formula; symmetry; system; functional; remark; result
SrZn5; Pnma; r2SCAN structure, axes b < c < a; LAK + Boltzmann transport with a constant mean free path; "the same calculation in r2SCAN missed its lab check; a component's sign depends on the scattering that is assumed"; "295 K ordinary Hall coeff. (low field, B along a, − for electrons, + for holes) 3.71 ×10⁻¹⁰ m³/C; initial slope dρ_H/dB of the ordinary Hall resistivity for B ∥ b at 295 K (negative if electron-like) 3.82 ×10⁻¹⁰ m³/C; low-field ordinary Hall coeff. (295 K, B ∥ c, n-type negative) 4.61 ×10⁻¹⁰ m³/C; ordinary Hall coefficient R_0 in the weak-field limit at 295 K, averaged over directions (negative for electron-like carriers) 4.04 ×10⁻¹⁰ m³/C"
In2PdLa; Cmcm, no. 63; r2SCAN structure, axes a < c < b; LAK + Boltzmann transport with a constant mean free path; "the same calculation in r2SCAN missed its lab check; a component's sign depends on the scattering that is assumed"; "295 K ordinary Hall coeff. (low field, B along a, − for electrons, + for holes) 1.74 ×10⁻¹⁰ m³/C; initial slope dρ_H/dB of the ordinary Hall resistivity for B ∥ b at 295 K (negative if electron-like) 3.65 ×10⁻¹⁰ m³/C; low-field ordinary Hall coeff. (295 K, B ∥ c, n-type negative) -0.061 ×10⁻¹⁰ m³/C; ordinary Hall coefficient R_0 in the weak-field limit at 295 K, averaged over directions (negative for electron-like carriers) 1.78 ×10⁻¹⁰ m³/C"
In4PdCa; Cmcm, no. 63; r2SCAN structure, axes a < c < b; HSE06 + Boltzmann transport with a constant mean free path; the same calculation in r2SCAN missed its lab check; "295 K ordinary Hall coeff. (low field, B along a, − for electrons, + for holes) 2.19 ×10⁻¹⁰ m³/C; initial slope dρ_H/dB of the ordinary Hall resistivity for B ∥ b at 295 K (negative if electron-like) 0.182 ×10⁻¹⁰ m³/C; low-field ordinary Hall coeff. (295 K, B ∥ c, n-type negative) 3.34 ×10⁻¹⁰ m³/C; ordinary Hall coefficient R_0 in the weak-field limit at 295 K, averaged over directions (negative for electron-like carriers) 1.90 ×10⁻¹⁰ m³/C"
Y2Ni12P7; P-6; r2SCAN structure; HSE06 + Boltzmann transport with a constant relaxation time; "the same calculation in r2SCAN missed its lab check on Hall coefficients for a constant mean free path; so anisotropic that a polycrystal's value can lie far from the mean"; "295 K ordinary Hall coeff. (low field, B along a, − for electrons, + for holes) 2.83 ×10⁻¹⁰ m³/C; low-field ordinary Hall coeff. (295 K, B ∥ c, n-type negative) -10.7 ×10⁻¹⁰ m³/C; ordinary Hall coefficient R_0 in the weak-field limit at 295 K, averaged over directions (negative for electron-like carriers) -1.69 ×10⁻¹⁰ m³/C"
AgO; P42/mmc, no. 131; r2SCAN structure; r2SCAN+SOC + Boltzmann transport with a constant relaxation time; the same calculation in r2SCAN missed its lab check on Hall coefficients for a constant mean free path; "295 K ordinary Hall coeff. (low field, B along a, − for electrons, + for holes) -3.44 ×10⁻¹⁰ m³/C; low-field ordinary Hall coeff. (295 K, B ∥ c, n-type negative) 1.17 ×10⁻¹⁰ m³/C; ordinary Hall coefficient R_0 in the weak-field limit at 295 K, averaged over directions (negative for electron-like carriers) -1.90 ×10⁻¹⁰ m³/C"
Au2SrGe2; I4/mmm, no. 139; r2SCAN structure; r2SCAN + Boltzmann transport with a constant mean free path; "this method missed its lab check; the bands' parts of the mean Hall coefficient nearly cancel, so unequal scattering could change even its sign"; "295 K ordinary Hall coeff. (low field, B along a, − for electrons, + for holes) 1.46 ×10⁻¹⁰ m³/C; low-field ordinary Hall coeff. (295 K, B ∥ c, n-type negative) -2.43 ×10⁻¹⁰ m³/C; ordinary Hall coefficient R_0 in the weak-field limit at 295 K, averaged over directions (negative for electron-like carriers) 0.162 ×10⁻¹⁰ m³/C"
LaNiC2; Amm2; r2SCAN structure, axes a < b < c; r2SCAN + Boltzmann transport with a constant relaxation time; "this method missed its lab check on Hall coefficients for a constant mean free path; a component's sign depends on the scattering that is assumed; so anisotropic that a polycrystal's value can lie far from the mean"; "295 K ordinary Hall coeff. (low field, B along a, − for electrons, + for holes) 5.15 ×10⁻¹⁰ m³/C; initial slope dρ_H/dB of the ordinary Hall resistivity for B ∥ b at 295 K (negative if electron-like) -0.225 ×10⁻¹⁰ m³/C; low-field ordinary Hall coeff. (295 K, B ∥ c, n-type negative) -0.681 ×10⁻¹⁰ m³/C; ordinary Hall coefficient R_0 in the weak-field limit at 295 K, averaged over directions (negative for electron-like carriers) 1.41 ×10⁻¹⁰ m³/C"
LiZnGe; P-6m2; r2SCAN structure; LAK + Boltzmann transport with a constant relaxation time; "the same calculation in r2SCAN missed its lab check on Hall coefficients for a constant mean free path; so anisotropic that a polycrystal's value can lie far from the mean"; "295 K ordinary Hall coeff. (low field, B along a, − for electrons, + for holes) 6.68 ×10⁻¹⁰ m³/C; low-field ordinary Hall coeff. (295 K, B ∥ c, n-type negative) 4.35 ×10⁻¹⁰ m³/C; ordinary Hall coefficient R_0 in the weak-field limit at 295 K, averaged over directions (negative for electron-like carriers) 5.91 ×10⁻¹⁰ m³/C"
CdPdLa; P-62m, no. 189; r2SCAN structure; PBEsol + Boltzmann transport with a constant mean free path; the same calculation in r2SCAN missed its lab check; "295 K ordinary Hall coeff. (low field, B along a, − for electrons, + for holes) -1.40 ×10⁻¹⁰ m³/C; low-field ordinary Hall coeff. (295 K, B ∥ c, n-type negative) -1.88 ×10⁻¹⁰ m³/C; ordinary Hall coefficient R_0 in the weak-field limit at 295 K, averaged over directions (negative for electron-like carriers) -1.56 ×10⁻¹⁰ m³/C"
Bi3Sr; Pm-3m, no. 221; r2SCAN structure; PBEsol + Boltzmann transport with a constant relaxation time; "the same calculation in r2SCAN missed its lab check on Hall coefficients for a constant mean free path; without dispersion, so weakly bound layers or chains may lie too far apart"; ordinary R_H (295 K, B → 0) 1.22 ×10⁻¹⁰ m³/C
L21 GaTaNi2; -; r2SCAN structure; PBEsol + Boltzmann transport with a constant mean free path; "the same calculation in r2SCAN missed its lab check; the lattice has imaginary phonons at 295 K in one or more functionals"; ordinary R_H (295 K, B → 0) 2.85 ×10⁻¹⁰ m³/C
Cd2PdCa; Pnma, no. 62; r2SCAN structure, axes c < a < b; PBEsol + Boltzmann transport with a constant relaxation time; "the same calculation in r2SCAN missed its lab check on Hall coefficients for a constant mean free path; the mean Hall coefficient's sign depends on the scattering that is assumed"; "295 K ordinary Hall coeff. (low field, B along a, − for electrons, + for holes) -2.56 ×10⁻¹⁰ m³/C; initial slope dρ_H/dB of the ordinary Hall resistivity for B ∥ b at 295 K (negative if electron-like) -1.38 ×10⁻¹⁰ m³/C; low-field ordinary Hall coeff. (295 K, B ∥ c, n-type negative) 2.53 ×10⁻¹⁰ m³/C; ordinary Hall coefficient R_0 in the weak-field limit at 295 K, averaged over directions (negative for electron-like carriers) -0.469 ×10⁻¹⁰ m³/C"
Pd3Ca2Ge; R-3m, no. 166; r2SCAN structure; r2SCAN + Boltzmann transport with a constant relaxation time; "this method missed its lab check on Hall coefficients for a constant mean free path; a component's sign depends on the scattering that is assumed"; "295 K ordinary Hall coeff. (low field, B along a, − for electrons, + for holes) -2.54 ×10⁻¹⁰ m³/C; low-field ordinary Hall coeff. (295 K, B ∥ c, n-type negative) -1.40 ×10⁻¹⁰ m³/C; ordinary Hall coefficient R_0 in the weak-field limit at 295 K, averaged over directions (negative for electron-like carriers) -2.16 ×10⁻¹⁰ m³/C"
fcc Pb; -; r2SCAN structure; r2SCAN + Boltzmann transport with a constant relaxation time; "this method missed its lab check on Hall coefficients for a constant mean free path; the mean Hall coefficient's sign depends on the scattering that is assumed"; ordinary R_H (295 K, B → 0) -0.155 ×10⁻¹⁰ m³/C
Ga2PdLi; Fm-3m, no. 225; r2SCAN structure; r2SCAN+SOC + Boltzmann transport with a constant mean free path; the same calculation in r2SCAN missed its lab check; ordinary R_H (295 K, B → 0) 1.45 ×10⁻¹⁰ m³/C
Sr2Pd2Al; Fdd2; r2SCAN structure, axes c < a < b; PBEsol + Boltzmann transport with a constant mean free path; "the same calculation in r2SCAN missed its lab check; the mean Hall coefficient's sign depends on the scattering that is assumed"; "295 K ordinary Hall coeff. (low field, B along a, − for electrons, + for holes) -0.480 ×10⁻¹⁰ m³/C; initial slope dρ_H/dB of the ordinary Hall resistivity for B ∥ b at 295 K (negative if electron-like) -0.396 ×10⁻¹⁰ m³/C; low-field ordinary Hall coeff. (295 K, B ∥ c, n-type negative) 0.366 ×10⁻¹⁰ m³/C; ordinary Hall coefficient R_0 in the weak-field limit at 295 K, averaged over directions (negative for electron-like carriers) -0.170 ×10⁻¹⁰ m³/C"
Hg11K3; Immm, no. 71; r2SCAN structure, axes a < b < c; HSE06 + Boltzmann transport with a constant mean free path; "the same calculation in r2SCAN missed its lab check; the mean Hall coefficient's sign depends on the scattering that is assumed"; "295 K ordinary Hall coeff. (low field, B along a, − for electrons, + for holes) -7.36 ×10⁻¹⁰ m³/C; initial slope dρ_H/dB of the ordinary Hall resistivity for B ∥ b at 295 K (negative if electron-like) 5.35 ×10⁻¹⁰ m³/C; low-field ordinary Hall coeff. (295 K, B ∥ c, n-type negative) 0.706 ×10⁻¹⁰ m³/C; ordinary Hall coefficient R_0 in the weak-field limit at 295 K, averaged over directions (negative for electron-like carriers) -0.437 ×10⁻¹⁰ m³/C"
cubic Laves phase Cr2Ti; -; r2SCAN structure; HSE06 + Boltzmann transport with a constant relaxation time; "the same calculation in r2SCAN missed its lab check on Hall coefficients for a constant mean free path; the mean Hall coefficient's sign depends on the scattering that is assumed"; ordinary R_H (295 K, B → 0) 0.175 ×10⁻¹⁰ m³/C
6R-CaGe2; -; r2SCAN structure; LAK + Boltzmann transport with a constant relaxation time; "the same calculation in r2SCAN missed its lab check on Hall coefficients for a constant mean free path; the mean Hall coefficient's sign depends on the scattering that is assumed"; "295 K ordinary Hall coeff. (low field, B along a, − for electrons, + for holes) 118 ×10⁻¹⁰ m³/C; low-field ordinary Hall coeff. (295 K, B ∥ c, n-type negative) 52.5 ×10⁻¹⁰ m³/C; ordinary Hall coefficient R_0 in the weak-field limit at 295 K, averaged over directions (negative for electron-like carriers) 96.4 ×10⁻¹⁰ m³/C"
Ga3Rh; Cmcm, no. 63; r2SCAN structure, axes a < c < b; HSE06 + Boltzmann transport with a constant relaxation time; the same calculation in r2SCAN missed its lab check on Hall coefficients for a constant mean free path; "295 K ordinary Hall coeff. (low field, B along a, − for electrons, + for holes) 4.11 ×10⁻¹⁰ m³/C; initial slope dρ_H/dB of the ordinary Hall resistivity for B ∥ b at 295 K (negative if electron-like) 2.63 ×10⁻¹⁰ m³/C; low-field ordinary Hall coeff. (295 K, B ∥ c, n-type negative) 1.49 ×10⁻¹⁰ m³/C; ordinary Hall coefficient R_0 in the weak-field limit at 295 K, averaged over directions (negative for electron-like carriers) 2.75 ×10⁻¹⁰ m³/C"
Au2LaSi2; I4/mmm, no. 139; r2SCAN structure; HSE06 + Boltzmann transport with a constant mean free path; the same calculation in r2SCAN missed its lab check; "295 K ordinary Hall coeff. (low field, B along a, − for electrons, + for holes) 4.17 ×10⁻¹⁰ m³/C; low-field ordinary Hall coeff. (295 K, B ∥ c, n-type negative) 2.08 ×10⁻¹⁰ m³/C; ordinary Hall coefficient R_0 in the weak-field limit at 295 K, averaged over directions (negative for electron-like carriers) 3.47 ×10⁻¹⁰ m³/C"
SnRhLu; P-62m, no. 189; r2SCAN structure; LAK + Boltzmann transport with a constant mean free path; the same calculation in r2SCAN missed its lab check; "295 K ordinary Hall coeff. (low field, B along a, − for electrons, + for holes) 1.24 ×10⁻¹⁰ m³/C; low-field ordinary Hall coeff. (295 K, B ∥ c, n-type negative) 8.27 ×10⁻¹⁰ m³/C; ordinary Hall coefficient R_0 in the weak-field limit at 295 K, averaged over directions (negative for electron-like carriers) 3.59 ×10⁻¹⁰ m³/C"
Hg2Na; P6/mmm, no. 191; r2SCAN structure; LAK + Boltzmann transport with a constant mean free path; "the same calculation in r2SCAN missed its lab check; the lattice has imaginary phonons at 295 K in one or more functionals; a component's sign depends on the scattering that is assumed"; "295 K ordinary Hall coeff. (low field, B along a, − for electrons, + for holes) -0.983 ×10⁻¹⁰ m³/C; low-field ordinary Hall coeff. (295 K, B ∥ c, n-type negative) -0.140 ×10⁻¹⁰ m³/C; ordinary Hall coefficient R_0 in the weak-field limit at 295 K, averaged over directions (negative for electron-like carriers) -0.702 ×10⁻¹⁰ m³/C"
La4Pb3; I-43d; r2SCAN structure; r2SCAN + Boltzmann transport with a constant mean free path; "this method missed its lab check; its Fermi surface is small, so slight doping could change this greatly; it has a gap, or nearly one, in some functional, so may be no metal; the mean Hall coefficient's sign depends on the scattering that is assumed; the bands' parts of the mean Hall coefficient nearly cancel, so unequal scattering could change even its sign"; ordinary R_H (295 K, B → 0) -134 ×10⁻¹⁰ m³/C
Cu3P; P-3m1, no. 164; r2SCAN structure; HSE06 + Boltzmann transport with a constant relaxation time; "the same calculation in r2SCAN missed its lab check on Hall coefficients for a constant mean free path; the lattice has imaginary phonons at 295 K in one or more functionals; a component's sign depends on the scattering that is assumed"; "295 K ordinary Hall coeff. (low field, B along a, − for electrons, + for holes) -1.30 ×10⁻¹⁰ m³/C; low-field ordinary Hall coeff. (295 K, B ∥ c, n-type negative) 1.33 ×10⁻¹⁰ m³/C; ordinary Hall coefficient R_0 in the weak-field limit at 295 K, averaged over directions (negative for electron-like carriers) -0.425 ×10⁻¹⁰ m³/C"
Cu4Sc3Si4; Immm, no. 71; r2SCAN structure, axes a < b < c; PBEsol + Boltzmann transport with a constant relaxation time; "the same calculation in r2SCAN missed its lab check on Hall coefficients for a constant mean free path; a component's sign depends on the scattering that is assumed; so anisotropic that a polycrystal's value can lie far from the mean"; "295 K ordinary Hall coeff. (low field, B along a, − for electrons, + for holes) 5.65 ×10⁻¹⁰ m³/C; initial slope dρ_H/dB of the ordinary Hall resistivity for B ∥ b at 295 K (negative if electron-like) -2.80 ×10⁻¹⁰ m³/C; low-field ordinary Hall coeff. (295 K, B ∥ c, n-type negative) 10.3 ×10⁻¹⁰ m³/C; ordinary Hall coefficient R_0 in the weak-field limit at 295 K, averaged over directions (negative for electron-like carriers) 4.39 ×10⁻¹⁰ m³/C"
RuLuGe; Pnma, no. 62; r2SCAN structure, axes b < a < c; HSE06 + Boltzmann transport with a constant mean free path; "the same calculation in r2SCAN missed its lab check; so anisotropic that a polycrystal's value can lie far from the mean"; "295 K ordinary Hall coeff. (low field, B along a, − for electrons, + for holes) 3.81 ×10⁻¹⁰ m³/C; initial slope dρ_H/dB of the ordinary Hall resistivity for B ∥ b at 295 K (negative if electron-like) 8.90 ×10⁻¹⁰ m³/C; low-field ordinary Hall coeff. (295 K, B ∥ c, n-type negative) 4.64 ×10⁻¹⁰ m³/C; ordinary Hall coefficient R_0 in the weak-field limit at 295 K, averaged over directions (negative for electron-like carriers) 5.78 ×10⁻¹⁰ m³/C"
Pd3As; I-4; r2SCAN structure; PBEsol + Boltzmann transport with a constant mean free path; "the same calculation in r2SCAN missed its lab check; the mean Hall coefficient's sign depends on the scattering that is assumed; so anisotropic that a polycrystal's value can lie far from the mean"; "295 K ordinary Hall coeff. (low field, B along a, − for electrons, + for holes) -0.262 ×10⁻¹⁰ m³/C; low-field ordinary Hall coeff. (295 K, B ∥ c, n-type negative) -3.90 ×10⁻¹⁰ m³/C; ordinary Hall coefficient R_0 in the weak-field limit at 295 K, averaged over directions (negative for electron-like carriers) -1.48 ×10⁻¹⁰ m³/C"
tetragonal Mo2B; I4/mcm; r2SCAN structure; r2SCAN+SOC + Boltzmann transport with a constant mean free path; "the same calculation in r2SCAN missed its lab check; the lattice has imaginary phonons at 295 K in one or more functionals"; "295 K ordinary Hall coeff. (low field, B along a, − for electrons, + for holes) -1.51 ×10⁻¹⁰ m³/C; low-field ordinary Hall coeff. (295 K, B ∥ c, n-type negative) -0.491 ×10⁻¹⁰ m³/C; ordinary Hall coefficient R_0 in the weak-field limit at 295 K, averaged over directions (negative for electron-like carriers) -1.17 ×10⁻¹⁰ m³/C"
NaCl-type YSb; -; r2SCAN structure; HSE06 + Boltzmann transport with a constant mean free path; "the same calculation in r2SCAN missed its lab check; without dispersion, so weakly bound layers or chains may lie too far apart; the mean Hall coefficient's sign depends on the scattering that is assumed"; ordinary R_H (295 K, B → 0) -12.9 ×10⁻¹⁰ m³/C
SnAgY; P63mc, no. 186; r2SCAN structure; HSE06 + Boltzmann transport with a constant relaxation time; "the same calculation in r2SCAN missed its lab check on Hall coefficients for a constant mean free path; the mean Hall coefficient's sign depends on the scattering that is assumed; so anisotropic that a polycrystal's value can lie far from the mean"; "295 K ordinary Hall coeff. (low field, B along a, − for electrons, + for holes) 48.8 ×10⁻¹⁰ m³/C; low-field ordinary Hall coeff. (295 K, B ∥ c, n-type negative) 71.8 ×10⁻¹⁰ m³/C; ordinary Hall coefficient R_0 in the weak-field limit at 295 K, averaged over directions (negative for electron-like carriers) 56.5 ×10⁻¹⁰ m³/C"
ScHCl; R-3m, no. 166; r2SCAN structure; PBEsol + Boltzmann transport with a constant relaxation time; "the same calculation in r2SCAN missed its lab check on Hall coefficients for a constant mean free path; without dispersion, so weakly bound layers or chains may lie too far apart; a component's sign depends on the scattering that is assumed; so anisotropic that a polycrystal's value can lie far from the mean; numerically unsure, as it hardly conducts in one direction"; "295 K ordinary Hall coeff. (low field, B along a, − for electrons, + for holes) -32.0 ×10⁻¹⁰ m³/C; low-field ordinary Hall coeff. (295 K, B ∥ c, n-type negative) 20.1 ×10⁻¹⁰ m³/C; ordinary Hall coefficient R_0 in the weak-field limit at 295 K, averaged over directions (negative for electron-like carriers) -14.7 ×10⁻¹⁰ m³/C"